DFT results

VMoNi12Ga2 [#139]
functional: r2SCAN
ΔEf: -0.22 eV per atom

Mg2PdSn2 [#141]
functional: r2SCAN
ΔEf: -0.39 eV per atom

Ru2CoCu [#187]
functional: PBEsol
stiffness matrix element C12: 189.4 GPa
stiffness matrix element C13: 157.1 GPa
stiffness matrix element C33: 422.3 GPa
stiffness matrix element C44: 75.00 GPa
maximum spin magnetic moment on a single atom: 0.860 Bohr magnetons
Poisson's ratio (Voigt–Reuss–Hill average): 0.318

Sr2NbN3 [#15], substitutional iridium impurity at the niobium site, 1-in-4 replacement
functional: SCAN+rVV10
remark: doubtful: it includes the strain energy of another functional's geometry
substitution energy: 5.83 eV

In2SnO5 [Cmcm], (001) surface, 10.5 Å film
functional: SG4
conduction band minimum below the vacuum level: 4.90 eV

(100) PbSnO3 surface [#12], 6.3 Å thin film
functional: LDA
ionization potential (IP): 6.99 eV

(110) ScZr2Fe surface [#62], 7.7 Å thin film
functional: HSE06
E_vac − EF: 3.08 eV

TiIrP [#62], neutral interstitial oxygen, supercell of 24 atoms
functional: PBEsol
mean density of states in a window of roughly ±0.4 eV centred on EF: 0.389 states/eV per atom

Cu3PS4 [#215], neutral vacancy on the phosphorus sublattice, supercell of 32 atoms
functional: PBEsol
mean density of states in a window of roughly ±0.4 eV centred on EF: 0.508 states/eV per atom

BeHg3TeS3 [#160]
functional: SevenNet-0 (machine-learned potential)
transverse wave speed cT in a polycrystalline solid: 1.409 km s⁻¹
Debye characteristic temperature from elastic data: 160.5 K

Fe13Ge3 [#221]
functional: AM05
mean density of states in a window of roughly ±0.4 eV centred on EF: 0.916 states/eV per atom
spin polarization around the Fermi energy: -26.10 %
maximum spin magnetic moment on a single atom: 2.528 Bohr magnetons

V3W3Mo2 [Immm], (100) surface, 7.7 Å film
functional: r2SCAN
calculated bandgap: 0.00 eV

Y2SnC [#166], neutral interstitial hydrogen, supercell of 28 atoms
functional: r2SCAN
mean density of states in a window of roughly ±0.4 eV centred on EF: 0.293 states/eV per atom

V4AlC2P [#187], substitutional silicon impurity at the carbon site, 1-in-8 replacement
functional: HSE12s
mean density of states in a window of roughly ±0.4 eV centred on EF: 0.306 states/eV per atom

(010) ordered LaGa0.5Al2.5 surface [#38], 16.5 Å thin film
functional: HSE06
E_vac − EF: 3.49 eV

In4Ga3P6As [#8], neutral gallium-on-indium antisite defect (site 4 of 4), relative to the pure elements, supercell of 42 atoms
functional: r2SCAN
formation energy E_f: -0.32 eV

Fe3Al [P4/mmm], Co substituting for Fe (next to 4 Al and 10 Fe), 1 in 24
functional: PBEsol
unit cell dimension a: 2.905 angstrom
cell parameter along the c axis: 5.417 angstrom
average bond length at the dopant site (14 nearest neighbors): 2.619 angstrom
lattice volume change on a per-atom basis: -1.021 %

(10-10) Ta2C surface [#162], 12.4 Å thin film
functional: r2SCAN+SOC
E_vac − EF: 3.52 eV

Ir7Ni [#225]
functional: r2SCAN
unit cell dimension a: 7.634 angstrom

CdHg2Zn2Se5 [#160]
functional: r2SCAN
mean atomic volume: 26.6 Å3/atom

Pt5InBi [#123], substitutional tin impurity at the bismuth site, 1-in-4 replacement
functional: optB88-vdW
mean density of states in a window of roughly ±0.4 eV centred on EF: 0.403 states/eV per atom

(0001) ScPd2In2 surface [#164], 16.4 Å thin film
functional: HSE06
mean density of states in a window of roughly ±0.2 eV centred on EF: 0.321 states/eV per atom

(110) PdAuSn surface [#107], 12.5 Å thin film
functional: r2SCAN+SOC
E_vac − EF: 4.67 eV

YMoN3 [Pmc21], (110) surface, 12.1 Å film
functional: HSE06
calculated bandgap: 2.29 eV

InCl3, two-dimensional crystal
functional: r2SCAN
ionization potential (IP): 8.56 eV

Zr2NbPd [#123]
functional: HSE06
mean density of states in a window of roughly ±0.4 eV centred on EF: 0.730 states/eV per atom

Mg2CdSc3Ta3 [#42]
functional: PET-OMat-S (machine-learned potential)
incompressibility: 74 GPa

MgV2O6 [#12], neutral interstitial neon, relative to the pure elements, supercell of 54 atoms
functional: LDA
remark: doubtful: it includes the strain energy of another functional's geometry
formation energy E_f: 0.04 eV

SrMgZnGa2 [I-4m2], (100) surface, 6.5 Å film
functional: vdW-DF3-opt1
E_vac − EF: 3.67 eV

Ti2W2CN [I-4m2], (100) surface, 6.3 Å film
functional: optPBE-vdW
E_vac − EF: 4.21 eV

TaSe2 [P-6m2], sheet, 1 layer
functional: r2SCAN+rVV10
ΔEf: -0.85 eV per atom

LaYPd2 [#123], substitutional platinum impurity at the palladium site, 1-in-16 replacement
functional: PBEsol
substitution energy: -0.66 eV